RuCu2Al3 [P4/mmm]; r2SCAN; size of the Cu NMR quadrupolar coupling CQ: 17.7 MHz; frequency of the uppermost Cu NQR line: 8.85 MHz
NbHfGeC [P-3m1, no. 164]; r2SCAN; size of the Nb NMR quadrupolar coupling CQ: 11.0 MHz; frequency of the uppermost Nb NQR line: 1.83 MHz; Vzz(Ge): -17.5 ×10²¹ V/m²; (Vxx − Vyy)/Vzz at the Ge site: 0.00; size of the Ge NMR quadrupolar coupling CQ: 83.0 MHz; frequency of the uppermost Ge NQR line: 13.8 MHz
Na2CoAsO7C [P2_1/m, no. 11]; r²SCAN+U; size of the As NMR quadrupolar coupling CQ: 12.3 MHz; frequency of the uppermost As NQR line: 6.89 MHz
Cu2BaF8 [I422, no. 97]; r2SCAN; size of the Cu NMR quadrupolar coupling CQ: 124 MHz; frequency of the uppermost Cu NQR line: 62.0 MHz; Vzz(F): 20.8 ×10²¹ V/m²; (Vxx − Vyy)/Vzz at the F site: 0.08
RuRbF6 [R-3m, no. 166]; r2SCAN; size of the Ru NMR quadrupolar coupling CQ: 6.85 MHz; frequency of the uppermost Ru NQR line: 2.05 MHz; Vzz(F): 13.8 ×10²¹ V/m²; (Vxx − Vyy)/Vzz at the F site: 0.08
C7H2BrCl2N [P2_1/c, no. 14]; r²SCAN+rVV10; size of the Br NMR quadrupolar coupling CQ: 591 MHz; frequency of the uppermost Br NQR line: 296 MHz
AlAsS4 [P-42c, no. 112]; r²SCAN+rVV10; size of the As NMR quadrupolar coupling CQ: 4.35 MHz; frequency of the uppermost As NQR line: 2.31 MHz; Vzz(S): 20.6 ×10²¹ V/m²; (Vxx − Vyy)/Vzz at the S site: 0.43; size of the S NMR quadrupolar coupling CQ: 34.5 MHz; frequency of the uppermost S NQR line: 17.8 MHz
C14H18Cl3NO2S [P21]; r²SCAN+rVV10; size of the S NMR quadrupolar coupling CQ: 31.2 MHz; frequency of the uppermost S NQR line: 15.7 MHz
Co3MnSb12 [R-3, no. 148]; r2SCAN; size of the Co NMR quadrupolar coupling CQ: 16.6 MHz; frequency of the uppermost Co NQR line: 3.38 MHz
C12H32Br2CoO10 [P-1, no. 2]; r²SCAN+rVV10; size of the Br NMR quadrupolar coupling CQ: 83.4 MHz; frequency of the uppermost Br NQR line: 42.5 MHz
Co6BaS8 [R-3, no. 148]; r2SCAN; size of the Co NMR quadrupolar coupling CQ: 31.8 MHz; frequency of the uppermost Co NQR line: 6.75 MHz
TiCrCuS4 [Pnma, no. 62]; r2SCAN; size of the Cr NMR quadrupolar coupling CQ: 8.93 MHz; frequency of the uppermost Cr NQR line: 4.60 MHz; Vzz(Ti): -1.63 ×10²¹ V/m²; (Vxx − Vyy)/Vzz at the Ti site: 0.99; size of the Ti NMR quadrupolar coupling CQ: 9.72 MHz; frequency of the uppermost Ti NQR line: 1.86 MHz
LaNiPdSb2 [P4/nmm]; r2SCAN; size of the Ni NMR quadrupolar coupling CQ: 3.26 MHz; frequency of the uppermost Ni NQR line: 1.63 MHz; Vzz(Pd): -2.42 ×10²¹ V/m²; (Vxx − Vyy)/Vzz at the Pd site: 0.00; size of the Pd NMR quadrupolar coupling CQ: 38.6 MHz; frequency of the uppermost Pd NQR line: 11.6 MHz
Ir2BaBP [I4mm, no. 107]; r2SCAN; size of the B NMR quadrupolar coupling CQ: 1.19 MHz; frequency of the uppermost B NQR line: 0.593 MHz; Vzz(P): -3.88 ×10²¹ V/m²; (Vxx − Vyy)/Vzz at the P site: 0.00
Cr2MgB6 [Immm, no. 71]; r2SCAN; size of the Cr NMR quadrupolar coupling CQ: 12.5 MHz; frequency of the uppermost Cr NQR line: 6.35 MHz
TiNiAs [Pnma]; r2SCAN; size of the Ni NMR quadrupolar coupling CQ: 7.86 MHz; frequency of the uppermost Ni NQR line: 3.95 MHz; Vzz(As): 5.98 ×10²¹ V/m²; (Vxx − Vyy)/Vzz at the As site: 0.28; size of the As NMR quadrupolar coupling CQ: 44.9 MHz; frequency of the uppermost As NQR line: 22.8 MHz